Computed values

the reaction IrF3* → IrF2* + F* on Ir(111) by rev-vdW-DF2 -> Ir–F distance in the transition state, breaking bond 2.69 Å, modulus of the imaginary harmonic frequency of the transition structure on a rigid slab 135 cm^-1, Q_ads^TS (Bader, net) -0.69 e, zero-point energy correction to the forward activation energy -0.03 eV
adatom of O on free-standing monolayer WS2 (2H) under 2% biaxial compression by r2SCAN+rVV10 -> stable charge state at midgap Fermi level 0.00 e
gas-phase electron-impact dissociative ionization BeO + e⁻ → O⁺ + Be + 2e⁻ by ωB97M-V//ωB97X-D3(BJ) (remark: not checked against measurements) -> 0 K thermochemical limit for the reaction 18.26 eV
anatase (TiO2), oxygen–titanium divacancy (VO–VTi), energetically preferred configuration in each charge state by HSE06 (remark: not checked against measurements) -> dΔE_f/dε for (001) in-plane biaxial strain (positive in tension), q = -2, εF = 0 at the VBM -238 meV/%, lowest slope of formation energy vs. tensile strain among defect orientations, uniaxial stress along [100], charge -2, Fermi level at the valence band maximum -113 meV/%, formation energy change per unit tensile strain under [100] uniaxial stress, highest value over orientations, q = -2, EF at the valence band maximum -76 meV/%